W5Mo3 in P-4m2 by PBEsol -> elastic constant C44 93.29 GPa, Poisson's ratio (Hill average) 0.312, longitudinal speed of sound in a polycrystal 5.471 km/s, transverse speed of sound in a polycrystal 2.862 km/s, elastic Debye temperature 379.8 K
tetragonal Pd2Cu2InSn in I4mm, tetragonal, +0.8% biaxial strain parallel to (110) by PBEsol -> lowest optical phonon at the zone centre (negative if imaginary) 73.77 cm⁻¹
orthorhombic Ti3WPd2 in Cmmm, orthorhombic, pressurized to 4.5 GPa by r²SCAN+SOC -> volume 15 Å³/atom
hexagonal WS2O in P6/mmm, hexagonal by LDA -> elastic Debye temperature 430.8 K
tetragonal Rh2Fe3 in I4/mmm, tetragonal by PET-OMat-S (machine-learned potential) -> shear modulus (Hill average) 72.16 GPa, Young's modulus (Hill average) 191.3 GPa, elastic constant C11 242.7 GPa, elastic constant C12 149.6 GPa, elastic constant C13 158.9 GPa, elastic constant C33 226.1 GPa
orthorhombic ordered Ba2Sb0.75As0.25 in Amm2, orthorhombic by r²SCAN+SOC -> calculated band gap 0.0 eV
monoclinic ordered Cd0.75Zn0.25Se0.75Te0.25 in Pm, monoclinic, -2.4% biaxial strain parallel to (010) by LC-ωPBE -> calculated band gap 6.2 eV
SrCd2As2O8 in R-3 by PBEsol -> mean electron mass 0.28 m_e